Formula, Symmetry, System, Method, Calculated minimum direct energy gap [eV]
HfTiSnO6, P312, at 1.5 GPa, mTASK, 3.787